CH3CH(CH3)OH(ads) → CH3CH(CH2)OH(ads) + H(ads) on Ru(0001) with 1.3 nm⁻² of preadsorbed 2,3-dimethylbutadiene (1.59 nm² cell, dmbd: 2,3-dimethylbutadiene) was studied in RPBE//rev-vdW-DF2 (remark: the clean surface's cell may differ in width), where its transition-state energy relative to that on the clean surface, both referenced to the gas phase equals 0.43 eV.
Within RPBE//rev-vdW-DF2, the reaction MoCp2Cl2* + H* → MoCp2Cl* + HCl* on Mo(110) precovered with 11.4 H per nm² (surface cell area 1.75 nm²) (remark: a lower path, on which other bonds change too, may exist; the clean surface was searched harder than the layer; only an estimate, as no saddle converged; it binds differently on the clean surface; the clean surface's cell may differ in width; the clean surface's value is doubtful) is found to have a transition-state energy relative to that on the clean surface, both referenced to the gas phase of 1.36 eV.
the reaction Ir(CH2CHCHCH2)(Cp)* + O* → Ir(CH2CHCHCH2)* + cyclo[CH(O)CHCHCHCH]* on Ir(211) precovered with 7.7 O per nm² (surface cell area 1.82 nm²) was studied in optB88-vdW//rev-vdW-DF2 (remark: the same calculation in rev-vdW-DF2 missed its lab check on clean surfaces' barriers; the path's real top is probably higher; the clean surface's value is doubtful; the clean surface was searched harder than the layer; only an estimate, as no saddle converged; the clean surface's cell may differ in width; it binds differently on the clean surface), where its transition-state energy relative to that on the clean surface, both referenced to the gas phase equals 3.77 eV.
Within r2SCAN+rVV10//rev-vdW-DF2, the SiH2Cl–H bond-breaking step SiH3Cl* → SiH2Cl* + H* on Si-terminated CoSi2(111) with 1.3 iPr-amd nm⁻² preadsorbed (1.49 nm² cell, iPr-amd: N,N'-diisopropylacetamidinate) (remark: the same calculation in rev-vdW-DF2 missed its lab check on clean surfaces' barriers; the clean surface's cell may differ in width; DFT didn't follow the whole path; the clean surface's value is doubtful; it binds differently on the clean surface) is found to have a transition-state energy relative to that on the clean surface, both referenced to the gas phase of 0.04 eV.
Within optB88-vdW//rev-vdW-DF2, O2(ads) → 2 O(ads) on the Rh(111) surface with a preadsorbed hfac coverage of 1.3 nm⁻² (1.57 nm² cell, hfac: hexafluoroacetylacetonate) (remark: the same calculation in rev-vdW-DF2 missed its lab check on clean surfaces' barriers; the clean surface's cell may differ in width) is found to have a transition-state energy relative to that on the clean surface, both referenced to the gas phase of 0.04 eV.
Within rev-vdW-DF2, the dissociation of adsorbed SiH3Cl into adsorbed SiH3 and Cl on the F-covered, Si-terminated NbSi2(10-12) surface (16.3 F nm⁻²) (surface cell area 1.53 nm²) (remark: this method missed its lab check on clean surfaces' barriers; the layer has a lower arrangement that the search missed; the barrier may be too high, as the path starts above the reactants' lowest state; the saddle has no imaginary mode on a rigid slab; the surface itself rearranges; the layer rearranges into a higher form than its reference, and a lower one may exist; may include a further rebuilding of the surface; it binds differently on the clean surface) is found to have a transition-state energy relative to that on the clean surface, both referenced to the gas phase of 3.91 eV.
the elementary step *Si3H8 → *SiH3SiH2SiH2 + *H on Si-terminated C54-TiSi2(111) in the presence of 1.7 preadsorbed C6H6 per nm² (surface cell area 1.82 nm²) was studied in r2SCAN+rVV10//rev-vdW-DF2 (remark: the same calculation in rev-vdW-DF2 missed its lab check on clean surfaces' barriers; the saddle is mainly another motion than the bond's breaking; the clean surface's cell may differ in width), where its transition-state energy relative to that on the clean surface, both referenced to the gas phase equals -0.28 eV.
Within optB88-vdW//rev-vdW-DF2, the reaction HI* → H* + I* on Al-terminated γ-TiAl(110) precovered with 7.3 I per nm² (1.37 nm² cell) (remark: the same calculation in rev-vdW-DF2 missed its lab check on clean surfaces' barriers; the layer has a lower arrangement that the search missed; the surface itself rearranges; counts from the reactant's rearranged layer; the search may have missed a lower arrangement of the layer; may include a further rebuilding of the surface; the clean surface's value is doubtful) is found to have a transition-state energy relative to that on the clean surface, both referenced to the gas phase of 0.33 eV.
Within r2SCAN+rVV10//rev-vdW-DF2, the Si3H8* + F* → SiH3SiH2SiH2* + HF* step on Si-terminated MoSi2(112) (tetragonal phase) at 14.5 nm⁻² F precoverage (surface cell area 1.24 nm²) (remark: the same calculation in rev-vdW-DF2 missed its lab check on clean surfaces' barriers; the layer has a lower arrangement that the search missed; the barrier may be far too high, as the path may not begin at the reactant's lowest pose; the surface itself rearranges; the layer rearranges into a higher form than its reference, and a lower one may exist; may include a further rebuilding of the surface) is found to have a transition-state energy relative to that on the clean surface, both referenced to the gas phase of 2.02 eV.
the reaction MoI4* + H* → MoI3* + HI* on Si-terminated Mo3Si(110) precovered with 14.8 H per nm² (1.35 nm² cell) was studied in optB88-vdW//rev-vdW-DF2 (remark: the same calculation in rev-vdW-DF2 missed its lab check on clean surfaces' barriers; the barrier may be far too high, as the path may not begin at the reactant's lowest pose; the layer rearranges into a higher form than its reference, and a lower one may exist; only an estimate, as no saddle converged), where its transition-state energy relative to that on the clean surface, both referenced to the gas phase equals 1.79 eV.
ScBr3* → ScBr2* + Br* on Al/Sc-terminated Al3Sc(111) with 8.6 preadsorbed CH3 per nm² (surface cell area 1.16 nm²) was studied in RPBE//rev-vdW-DF2 (remark: the barrier may be too high, as the path starts above the reactants' lowest state; the saddle has no imaginary mode on a rigid slab; it binds differently on the clean surface), where its transition-state energy relative to that on the clean surface, both referenced to the gas phase equals 3.11 eV.
Within r2SCAN+rVV10//rev-vdW-DF2, the reaction Ni(iPr-amd)2* → Ni(CH3CH(CH3)NC(CH3)NC(CH3)CH3)(iPr-amd)* + H* on Al/Ni-terminated NiAl(110) precovered with 0.6 iPr-amd per nm² (1.64 nm² cell, iPr-amd: N,N'-diisopropylacetamidinate) (remark: the same calculation in rev-vdW-DF2 missed its lab check on clean surfaces' barriers; the clean surface was searched harder than the layer; it binds differently on the clean surface) is found to have a transition-state energy relative to that on the clean surface, both referenced to the gas phase of 0.42 eV.